crystal	space group	system	functional	remark	result
CsCl-type NpAs	Pm-3m	(110) surface, 7.3 Å film	MS-PBEl	-	density of states within about 0.2 eV of the Fermi level 2.833 states/eV per atom; spin polarisation near the Fermi level 93.07 %; largest spin moment on one atom 4.003 μB
Pt2SnBi	-	(001) film, about 15 Å thick ({10-10} on the underlying hexagonal axes), with P for the outermost Bi	r²SCAN	doubtful	density of states within about 0.2 eV of the Fermi level 0.519 states/eV per atom
Sc4Pt2AuAg(11-20) surface	R-3m, rhombohedral	d_slab = 9.3 Å	LDA	-	density of states within about 0.2 eV of the Fermi level 0.859 states/eV per atom
Pd2Bi(10-10) surface	P-62m, hexagonal	d_slab = 20.0 Å	BEEF-vdW	-	density of states within about 0.2 eV of the Fermi level 0.504 states/eV per atom
CaCuBi(10-10) surface	P6_3mc, hexagonal	d_slab = 11.9 Å	PBEsol	doubtful: the cells may differ in a second way, such as a distortion that only some of them made, so their differences needn't come from the stated change	density of states within about 0.2 eV of the Fermi level 0.183 states/eV per atom
Sc4PtCu2Ga(10-10) surface	R-3m, rhombohedral	d_slab = 6.6 Å	PBEsol	-	density of states within about 0.2 eV of the Fermi level 0.736 states/eV per atom
CrB-type manganese monoboride(001) surface	-	d_slab = 4.4 Å	r2SCAN+rVV10	-	density of states within about 0.2 eV of the Fermi level 0.472 states/eV per atom; spin polarisation near the Fermi level -19.63 %; largest spin moment on one atom 3.100 μB
Nb8W(110) surface	I4/mmm, tetragonal	d_slab = 13.8 Å	HSE06	-	density of states within about 0.2 eV of the Fermi level 1.012 states/eV per atom
MgLa2Y	I-4m2	(100) surface, 9.9 Å film	vdW-DF-cx	-	density of states within about 0.2 eV of the Fermi level 1.616 states/eV per atom
MgAg2Cu	-	thin film exposing the (100) face, t_film ≈ 10 Å, surface ∥ parent {110}_tet, Cd replacing the outermost Ag	vdW-DF	-	density of states within about 0.2 eV of the Fermi level 0.291 states/eV per atom
TiHf2NbC4	R3m, rhombohedral	-	r²SCAN	-	density of states within about 0.2 eV of the Fermi level 0.224 states/eV per atom
La3In2Ge	-	thin film exposing the (10-10) face, thickness: approx. 9 Å, indexing: ordered cell	r²SCAN	-	density of states within about 0.2 eV of the Fermi level 0.927 states/eV per atom
TiAuAl	-	(11-20) film, about 11 Å thick, with Ga for the outermost Al	v2-sregTM	-	density of states within about 0.2 eV of the Fermi level 0.901 states/eV per atom; spin polarisation near the Fermi level -4.42 %; largest spin moment on one atom 0.399 μB
ScCu4P2(11-20) surface	R-3m, rhombohedral	d_slab = 5.9 Å	r²SCAN	-	density of states within about 0.2 eV of the Fermi level 0.419 states/eV per atom
ScZr5N6(010) surface	C2/m, monoclinic	d_slab = 9.6 Å	PBEsol	-	density of states within about 0.2 eV of the Fermi level 0.349 states/eV per atom
CoGa2Al6(110) surface	Immm, orthorhombic	d_slab = 13.5 Å	r²SCAN	-	density of states within about 0.2 eV of the Fermi level 0.215 states/eV per atom
V9Ir(100) surface	C2/m, monoclinic	d_slab = 18.0 Å	r²SCAN	-	density of states within about 0.2 eV of the Fermi level 1.213 states/eV per atom
L12 Ni3Ge	-	-	PBEsol	-	density of states within about 0.2 eV of the Fermi level 0.590 states/eV per atom; mean Fermi velocity 1.449 10⁵ m/s
V4ZnAlC2(11-20) surface	P-6m2, hexagonal	d_slab = 4.3 Å	r2SCAN+D3(BJ)	-	density of states within about 0.2 eV of the Fermi level 0.542 states/eV per atom
Fe3N2(100) surface	Pnma, orthorhombic	d_slab = 5.7 Å	r²SCAN	-	density of states within about 0.2 eV of the Fermi level 0.365 states/eV per atom; spin polarisation near the Fermi level -80.28 %; largest spin moment on one atom 3.071 μB
Rb2RuCl4Br2	I4/mmm, tetragonal	-	PBEsol	-	density of states within about 0.2 eV of the Fermi level 0.632 states/eV per atom; spin polarisation near the Fermi level -99.82 %; shear modulus (Hill average) 6.94 GPa; Young's modulus (Hill average) 17.88 GPa; elastic constant C11 24.80 GPa; elastic constant C12 7.14 GPa
HfW2TiO8(100) surface	Imm2, orthorhombic	d_slab = 10.1 Å	HSE06	-	density of states within about 0.2 eV of the Fermi level 0.230 states/eV per atom
La2H5(110) surface	I4_1/amd, tetragonal	d_slab = 3.9 Å	PBEsol	-	density of states within about 0.2 eV of the Fermi level 0.221 states/eV per atom
Mg6In2Ga(10-10) surface	P-62m, hexagonal	d_slab = 20.8 Å	r²SCAN	doubtful: the k-mesh, or the interpolation on it, may be too coarse	density of states within about 0.2 eV of the Fermi level 0.291 states/eV per atom